Computed values

osmium silicide OsSi (Pm-3m), free-standing 1.91 nm thick (100) film, 13 atomic planes, both outermost planes Si, [010] transport at 300 K, from projections onto atom-centered spheres
functional: DFT-r2SCAN
remark: magnetic here, unlike the bulk, perhaps spuriously; functionals differ widely on its moments; another spin state competes
share of the ballistic conductance (layer 1 from the top, Si): 10.1 %
share of the ballistic conductance (layer 2 from the top, Os): 15.6 %
share of the ballistic conductance (layer 3 from the top, Si): 2.8 %
share of the ballistic conductance (layer 4 from the top, Os): 10.0 %
share of the ballistic conductance (layer 5 from the top, Si): 2.8 %
share of the ballistic conductance (layer 6 from the top, Os): 7.6 %